Simulation summary

We ran PBEsol ΔSCF on r²SCAN+rVV10 geometries on a Cl atom (in Cl5Si2; bonded to Si, and to Hf of the surface) of the adsorbed product of the step O-H* + Si2Cl6 → O-Si(SiCl3)Cl2* + HCl (SiCl3 = trichlorosilyl) on (001)-oriented monoclinic HfO2 after surface hydroxylation (7.6 × 10¹⁴ OH/cm² in bridging sites) (coverage 0.95 per nm²) (remark: its lab check passed, but had no case like this; the product may have lower forms) and found that its Cl 2p3/2 core-level binding energy (CLBE, from the surface's pre-adsorption vacuum level, aligned to one measured peak) is 204.60 eV.
When a surface Cl atom (bonded to Si, and to Al of the adsorbate; level with the adsorbate-free surface's top heavy atom) beside reacted AlMe2Cl (split into CH3AlCl2 (with Cl from the slab, on Cl) and CH3 (on Si)) on α-cristobalite SiO2(101) with 4.9 Cl per nm² (coverage 0.61 per nm²) is calculated with r²SCAN ΔSCF on r²SCAN+rVV10 geometries (remark: its lab check passed, but had no case like this; other products may be lower), the Cl 2p3/2 core-level binding energy (CLBE, from the surface's pre-adsorption vacuum level, aligned to one measured peak) is 206.56 eV.